Computed values

optB88-vdW//r²SCAN+rVV10 predicts that the reaction MoCl5 → MoCl4* + Cl* at a full inhibitor layer of iodoethane (bound by EtI → C2H4* + I* + ½ H2; 2.7 per nm²), less one molecule per cell, on bare W(110) (1.48 nm² cell) (remark: not checked against measurements; an unconfirmed saddle; the inhibitors move aside, over an unknown barrier; the reference layer relaxed to a lower form) has an energy of the transition state with respect to the separated reactants of -5.16 eV, an activation energy Ea referenced to the adsorbed state of 0.27 eV and an ETS(inhibited) − ETS(uninhibited), each at its best site of 0.84 eV.

r²SCAN+rVV10 gives the reaction N-H* + Ru(EtCp)(dmpd) → N-Ru(dmpd)* + EtCpH (Ru(EtCp)(dmpd) = (2,4-dimethylpentadienyl)(ethylcyclopentadienyl)ruthenium) at a full inhibitor layer of acetic acid (bound by AcOH + NH2* → C2H3O2* + NH3; 4.3 per nm²), less one molecule per cell, on a-Si₃N₄ with 4.3 NH₂/nm² and 4.3 NH/nm² (1.16 nm² cell) (remark: not checked against measurements; a spectator ligand has slipped on or left its metal; its edge-sharing tetrahedra may be unusually reactive; one patch of a glass that a learned potential made; the slab has a lower form) an energy of the transition state with respect to the separated reactants of 2.08 eV, an activation energy Ea referenced to the adsorbed state of 3.09 eV, an ETS(inhibited) − ETS(uninhibited), each at its best site of 0.98 eV and a reaction energy before product desorption, relative to the separated reactants of 1.60 eV.